DFT results

According to r2SCAN+D3(BJ)-ATM, GeSi5N8 (space group I-4) (+4.5% biaxial strain in the (100) plane) (remark: doubtful) has a directionally averaged hole effective mass (harmonic mean) of 1.395 m0.

At the r2SCAN level, CuAgCl2 (space group P3m1, #156) (+1.2% isotropic strain within the (0001) plane) shows a directionally averaged hole effective mass (harmonic mean) of 1.202 m0.

At the PBE+D3(BJ) level, ordered Cd0.5Zn0.5SnO2 (space group P4mm, #99) (lattice fixed to that of MgSn2ZnO4) shows a directionally averaged hole effective mass (harmonic mean) of 0.545 m0.

At the PBE level, Tl2As2SnS6 (space group P-3) (-2.4% biaxial strain in the (0001) plane) (remark: doubtful) shows a directionally averaged hole effective mass (harmonic mean) of 1.506 m0.

According to vdW-DF, GaBN2 (space group P-62m) (at 2 GPa) has a directionally averaged hole effective mass (harmonic mean) of 1.184 m0.

According to RPBE, ordered Ba0.5Ca0.5Hf0.5Ti0.5O3 (space group F-43m, #216) has a directionally averaged hole effective mass (harmonic mean) of 1.242 m0.

According to GLLB-SC, W4S7Se (space group P3m1) has a directionally averaged hole effective mass (harmonic mean) of 0.847 m0.

At the LDA level, Zn3SSe2 (space group P3m1) shows a directionally averaged hole effective mass (harmonic mean) of 0.247 m0.

According to mBJ, KRb2AsF6 (space group Fm-3m, #225) (lattice fixed to that of Rb2KInF6) has a directionally averaged hole effective mass (harmonic mean) of 3.073 m0.

According to PBEsol, GaAlO3 (space group Pnma, #62) (lattice fixed to that of ScGaO3) (remark: doubtful) has a directionally averaged hole effective mass (harmonic mean) of 1.030 m0.

At the PBE level, LaYO3 (space group P3m1) (-1.5% uniaxial strain along [1-100]) (remark: doubtful) shows a directionally averaged hole effective mass (harmonic mean) of 1.172 m0.

According to PBE, Zr3SnPb2O9 (space group P4/mmm, #123) (remark: doubtful) has a directionally averaged hole effective mass (harmonic mean) of 0.467 m0.